Simulation summary

Formula; Space group; Case; Theory; Formation energy from the elements [eV per atom]
CsKCa₂F₆; Fm-3m, no. 225; spin polarisation off; r²SCAN; -3.7